{"compound": "In8CAs7S31F", "space_group": "P1, #1", "method": "r²SCAN+rVV10", "shear modulus μ [GPa]": 11, "modulus of elasticity in tension [GPa]": 28}
{"compound": "Sr10As2S7", "space_group": "P21/c", "system": "(010) surface", "method": "r2SCAN meta-GGA", "remark": "may be polar", "surface formation energy [J/m2]": 0.78}
{"compound": "sodium aluminum telluride (NaAlTe2)", "space_group": "I-42d, #122", "system": "(101)-oriented surface, atoms: as cut, against: water", "method": "band alignment in G0W0 (on r²SCAN's bands)", "remark": "from the mean of two faces 2.0 eV apart", "G0W0 ionization potential [eV]": 5.65, "electron affinity χ at the G_0W_0 level [eV]": 1.88, "conduction-band margin for H₂ generation at pH 7 from one-shot GW [eV]": 2.14, "hole driving force for water oxidation (G0W0, pH 7) [eV]": 0.39, "minimum band-edge margin for straddling the water redox potentials at neutral pH at the G₀W₀ level [eV]": 0.39}
{"compound": "nickel gallium silicide (Ni2GaSi)", "space_group": "P-6m2, #187", "method": "r2SCAN meta-GGA", "energy relative to competing phases [meV per atom]": 21, "density of states at the Fermi energy [per eV per atom]": 0.41}